Calculated properties

Formula; Space group; System; Theory; Remark; Result
fluorite ceria; -; interstitial Ar; DFT (r2SCAN); the guest may have taken a host atom's site; QTAIM charge of the Ar atom with the defect in the +2 charge state -0.01 e
IGZO (InGaZnO4); P2/m; defect pair of Li substituting for Zn and Al substituting for Zn, Ga and Zn ordered in rows, charge +1, spin 1/2, about C1 symmetry, nucleus: Zn with 4 O at 1.96 to 2.04 Å, 2.04 Å from the atom with the most spin; PBEsol on HSE06 geometries; the isotropic part lacks core polarization; "isotropic part of the zinc-67 hyperfine coupling -13.6 MHz; Zn-67 anisotropic HFCC A_dip (A∥ = A_iso + 2A_dip) -1.60 MHz"